{"formula": "inverse trirutile Mn₂TeO₆", "sg": "P4₂/mnm, #136", "xc": "DFT (PBE)", "mass density [g/cm³]": 5.66, "signed distance to the hull of all other phases (positive above) [meV per atom]": 77, "E_coh per atom [eV per atom]": 4.59, "lab value": "density = 5.72 g/cm³ (trirutile, powder, X-ray density)"}
{"formula": "Zr₂IBrCl₂", "sg": "P1̄, #2", "xc": "r2SCAN+rVV10", "magnetic moment [μ_B/atom]": 0.0}
{"formula": "Mg₄Ag₇Ga₅", "sg": "P4̄3m, #215", "xc": "DFT (PBE)", "volume per atom [A^3/atom]": 18}
{"formula": "KCu5S3", "sg": "P2/m", "xc": "r2SCAN+rVV10", "enthalpy of formation [eV per atom]": -0.4}
{"formula": "Te₂S₇", "sg": "C2, #5", "xc": "DD-r2SCANH with spin-orbit coupling", "theoretical band gap E_g [eV]": 2.0}
{"formula": "RuReCl₇", "sg": "C2, #5", "xc": "r2SCAN+rVV10", "magnetic moment [μ_B/atom]": 0.0}
{"formula": "MnI₂·2H₂O", "sg": "Pmm2, #25", "xc": "r2SCAN+rVV10", "mass density [g/cm³]": 3.81, "signed distance to the hull of all other phases (positive above) [meV per atom]": 56, "E_coh per atom [eV per atom]": 3.31}
{"formula": "ordered Ta₀.₅Nb₀.₅Tc", "sg": "Fm3̄m, #225", "xc": "DFT (r2SCAN)", "magnetic moment [μ_B/atom]": 0.0}
{"formula": "NaCu₃TiS₄", "sg": "P4̄3m, #215", "xc": "hybrid DFT (HSE06)", "theoretical smallest direct band-gap energy E_g,dir [eV]": 3.15}
{"formula": "BaSe₃", "sg": "P4̄2₁m, #113", "xc": "DFT (r2SCAN)", "mass density [g/cm³]": 5.36, "signed distance to the hull of all other phases (positive above) [meV per atom]": -20, "E_coh per atom [eV per atom]": 3.65, "lab value": "density = 5.52 g/cm³ (BaS3 type, X-ray powder diffraction)"}
{"formula": "MoCl₂", "sg": "P1̄, #2", "xc": "r2SCAN+U+rVV10", "enthalpy of formation [eV per atom]": -1.0, "lab value": "MoCl2 (Cmce): formation enthalpy = -285.8 kJ/mol (298.15 K)"}
{"formula": "ZnAl₂S₄", "sg": "Fd3̄m, #227", "xc": "r2SCAN+rVV10", "magnetic moment [μ_B/atom]": 0.0}
{"formula": "Zn4AsPI2", "sg": "I-4", "xc": "HSEsol", "enthalpy of formation [eV per atom]": -0.4}
{"formula": "Tl₃OBr", "sg": "P6₃/mmc, #194", "xc": "r2SCAN+rVV10", "volume per atom [A^3/atom]": 27}
{"formula": "CsRbCaBr₂Cl₂", "sg": "Cmcm, #63", "xc": "DFT (r2SCAN)", "enthalpy of formation [eV per atom]": -2.4}
{"formula": "K₄MgP₂", "sg": "R3̄m, #166", "xc": "hybrid DFT (HSE06)", "theoretical smallest direct band-gap energy E_g,dir [eV]": 1.28}
{"formula": "TiOI", "sg": "Pmmn, #59", "xc": "r2SCAN+rVV10", "mass density [g/cm³]": 4.94, "signed distance to the hull of all other phases (positive above) [meV per atom]": 83, "E_coh per atom [eV per atom]": 5.22, "total DOS at the Fermi energy [per eV per atom]": 0.38}
{"formula": "Lu₂CS", "sg": "P6₃/mmc, #194", "xc": "DFT (r2SCAN)", "magnetic moment [μ_B/atom]": 0.0}
{"formula": "LaMnAl", "sg": "Amm2, #38", "xc": "DFT (r2SCAN)", "theoretical band gap E_g [eV]": 0.0}
{"formula": "MnIrPt", "sg": "P4mm, #99", "xc": "DFT (r2SCAN)", "magnetic moment [μ_B/atom]": 0.0}
{"formula": "BaSrAuN", "sg": "Cmcm, #63", "xc": "r2SCAN+rVV10", "modulus of rigidity (G) [GPa]": 21, "Young's modulus of elasticity [GPa]": 56}
{"formula": "Bi₂ZnTiO₆", "sg": "Cm, #8", "xc": "HSE06+D3", "enthalpy of formation [eV per atom]": -1.8}
{"formula": "KTcO(PO4)", "sg": "C2/c", "xc": "PBE0", "E_g^PBE0 [eV]": 3.17}
{"formula": "CsTaS₃", "sg": "Cmc2₁, #36", "xc": "hybrid DFT (HSE06)", "theoretical band gap E_g [eV]": 1.3}